First-principles data

Ag$_{2}$MgSiSe$_{3}$S [Cm], (010) surface / DFT-r2SCAN / surface energy: 0.45 J/m2
ilmenite-type NaNbO$_{3}$, element: Na / DFT-r2SCAN / binding energy of the loosest Na atom: 5.60 eV / voltage for the loosest Na atom: 5.60 V / volume that the loosest Na atom takes up: -8.4 Å³ / change of the cell's net moment with one Na atom removed: 1 μB / voltage at which the first Na leaves: 5.60 V
Ba$_{2}$MoO$_{5}$ [Pna2$_{1}$] / r2SCAN+U / electronic permittivity: 4.28 / lowest optical vibration at Γ: 38 cm⁻¹ / highest vibration at Γ, with the longitudinal shift: 834 cm⁻¹
Pt$_{4}$Be [I4/m], (110) surface / DFT-r2SCAN / work function: 5.38 eV
Ta$_{4}$Zn [P2$_{1}$/m], (001) surface / DFT-r2SCAN (remark: on (001), next to Zn) / energy of H2O's fragments side by side in r2SCAN: -0.74 eV
BiIn(BO$_{3}$)$_{2}$ [R$\bar{3}$] / DFT-HSE06 / energy of formation: -1.99 eV/atom
CdIn$_{2}$GeP$_{4}$ [I$\bar{4}$2m], (103) surface / r2SCAN+rVV10 / surface energy: 0.90 J/m2
SrPd$_{7}$ClF$_{15}$ [R3] / DFT-r2SCAN / density: 5.88 g/cm³ / energy above competing phases: 39 meV/atom / cohesive energy: 3.56 eV/atom
Sc$_{2}$Nb$_{5}$Ga$_{3}$Al$_{20}$ [Cmmm] / DFT-r2SCAN / energy of formation: -0.40 eV/atom
La$_{3}$ThNi$_{4}$ [P3m1] / DFT-r2SCAN / net moment: 0.02 μB/atom
BeSc2CO2 [P63mc] / DFT-r2SCAN / shear modulus: 98 GPa / Young's modulus: 246 GPa
K$_{3}$CaHP$_{2}$O$_{8}$ [C2/m] / DFT-r2SCAN / bulk modulus: 58 GPa